r2SCAN gives IrCa₂ in Fm3̄m, No. 225 a compression modulus of 51 GPa.
HSE06 predicts that AlCuMg in Cmcm, No. 63 has a calculated electronic band gap of 0.0 eV.
SCAN+rVV10 predicts that Sc2VPO8 in I-4m2 has a conduction-band effective mass of 1.61 m0.
GFN1-xTB (tight binding) predicts that In2Ga3As4Sb in R3m (-1% biaxial strain in the (0001) plane) has a cell volume per atom of 26 Å³ per atom.